Calculated properties

| crystal | system | theory | remark | κ_lat(300 K) at a defect concentration of 1×10²¹ cm⁻³ [W/m·K] |
|---|---|---|---|---|
| beta-silicon carbide | Pb atom occupying a C lattice site (PbC), neutral | PBEsol (partly with r2SCAN force constants) + T-matrix and Boltzmann transport | the same calculation in r2SCAN missed its lab check; rough, as it's largely extrapolated to long waves | 34.6 |